Simulation summary

Task: estimate the r2SCAN result for BiCrS2 (P2/c).
Answer: magnitude of the Cr quadrupole coupling constant 4.08 MHz, highest NQR transition frequency for Cr 2.04 MHz, Vzz(S) 4.11 ×10²¹ V/m², S-site field-gradient asymmetry parameter 0.07, magnitude of the S quadrupole coupling constant 6.89 MHz and highest NQR transition frequency for S 3.45 MHz

Q: What does HSE06 give for Ca3YMn3O3(BO3)4 (Pm)?
A: The largest magnitude of the magnetisation integrated over one Mn-centred atomic sphere is 3.30 μB.

Task: estimate the r2SCAN+rVV10 shifted to the HSE06 gap result for tetragonal Ag2ZnBr4 (I-42m).
Answer: real part of the refractive index at 589 nm with the electric field perpendicular to c 1.97 and index of refraction along c at a wavelength of 589 nm 1.99

Q: What does r2SCAN give for trigonal CaMgPd2Ge2 (P-3m1)?
A: The Vzz(Ge) is 7.41 ×10²¹ V/m², the Ge-site field-gradient asymmetry parameter is 0.00, the magnitude of the Ge quadrupole coupling constant is 35.1 MHz and the highest NQR transition frequency for Ge is 5.85 MHz.